Simulation summary

| formula | case | method | remark | distance from Sr to its nearest atom [Å] |
|---|---|---|---|---|
| extra Sr atom in OSG (SiCOH) in which one quarter of the bridges are CH2 | q = +2, average of the lowest-energy sites of the cells | DFT (r2SCAN) | this method missed its lab check; the glass is a bond-switching model | 2.53 |